Simulation summary

Crystal  Space group  System  Method  Remark  Result  lab value
Mn3Sn  -  (0001)-cut slab, slab thickness of about 8 Å  DFT (PBEsol)  -  lattice parameter a 5.366 Å; mean nearest-neighbour (NN) spacing 2.514 Å; thickness excluding van der Waals radii 6.918 Å  -
CrCl3  -  Ti substituting for Cr in a sheet, 1 in 8  revPBE  doubtful: it includes the strain energy of another functional's geometry  energy of substitution -1.85 eV  -
NbC (columbium carbide)  F-43m  -  DFT (PBE)  -  lattice parameter a 4.837 Å; theoretical density 6.159 g/cm^3; mean nearest-neighbour (NN) spacing 2.094 Å; shortest interatomic distance d_min 2.094 Å  NbC (Fm-3m): density = 7.788 g/cm³
Y3Ga4AlN8  C222  -  DFT (PBEsol)  -  volume per atom 11.4 A^3/atom  -
InAlO3  P6_3/mmc  neutral Al self-interstitial, 30-atom supercell  DFT (PBEsol)  -  maximum displacement of a host atom from its unrelaxed position 0.883 Å  -
PbBi2ZrO6  R3  -  DFT (LDA)  -  lattice parameter a 5.980 Å; lattice parameter c 14.61 Å  -
GaAl4P5  I-4  (100) surface, 17.4 Å film  HSE06@PBE  -  calculated Eg^dir 1.802 eV  -
LaYO3 (lanthanum yttriate)  P3m1  (11-20) face, d_slab = 7.6 Å  PBE0@PBE  -  calculated Eg^dir 5.287 eV  -
SrCdZnAs2  P3m1  neutral As antisite on the Cd site, 45-atom host supercell, chemical potentials taken from the elemental phases  DFT (PBEsol)  doubtful  defect formation enthalpy ΔHf 1.61 eV  -
ordered Mg0.5Zn0.5Ag3  P4/mmm  Al atom occupying a Mg lattice site, 1 of 4 replaced  DFT (LDA)  doubtful: it includes the strain energy of another functional's geometry  energy of substitution 0.20 eV  -
FeCuCo2Mn2Ni2  P4mm  -  DFT (r2SCAN)  -  calculated band gap 0.00 eV  -
ordered HgS0.5Te0.5  P-4m2  neutral Te antisite on the Hg site, -0.5% biaxial strain in the (001) plane, 32-atom supercell  DFT (PBE)  -  calculated HOMO-LUMO gap 0.000 eV  -
NbCrGe  P-62m  (10-10) face, d_slab = 5.8 Å  DFT (r2SCAN)  doubtful  density of states within about 0.2 eV of the Fermi energy 0.882 states/eV per atom  -
Cd6S4TeSe  Cm  -  optB88-vdW  doubtful: the cell and its end members may not have kept one structure  E_mix (ref. Cd3S2Te and Cd3S2Se, both C2/m) 4.644 meV atom⁻¹  -
RhAl (rhodium aluminide)  R-3m  -  DFT (PBE)  -  calculated band gap 0.00 eV  -
CaCuO2  P4/mmm  Sb substituting for Ca, 1 in 8  LAK  doubtful: it includes the strain energy of another functional's geometry  energy of substitution 4.96 eV  -